First-principles data

an O vacancy decorated with NH near the interface of amorphous SiO$_2$ on amorphous InGaZnO$_4$ (in the amorphous SiO$_2$, 5.6 Å away from interface 1) was studied in HSE06 (remark: one site in one model; this method missed its lab check), where its isotropic HFCC (14N) of the atom with the largest spin population, charge state +1 equals 26.6 MHz.

an O vacancy decorated with NH near the interface of amorphous Al$_2$O$_3$ on amorphous InGaZnO$_4$ (in the amorphous Al$_2$O$_3$, 2.0 Å away from interface 1) was studied in HSE06 (remark: one site in one model; this method missed its lab check), where its isotropic HFCC (14N) of the atom with the largest spin population, charge state +1 equals 28.1 MHz.